DFT results

formula; space group; case; theory; result
Nb5Sn; C2/m; partner: MgO(001); DFT-r2SCAN; "work of adhesion to MgO(001) (r2SCAN) 1.36 J m-2; r2SCAN ratio of work of adhesion on MgO(001) to work of cohesion 0.32"
orthorhombic In5Ag2Ba; Immm; -; DFT-r2SCAN; "work of adhesion to MgO(001) (r2SCAN) 0.28 J m-2; MgO(001) interface energy σ_int from r2SCAN DFT 1.30 J m-2; r2SCAN ratio of work of adhesion on MgO(001) to work of cohesion 0.29"